beta-silicon nitride (P63/m), at a pressure of 4 GPa, P63 starting geometry by PET-MAD-S 1.6 (machine-learned potential) => H − H(I-43d) -72.75 meV/atom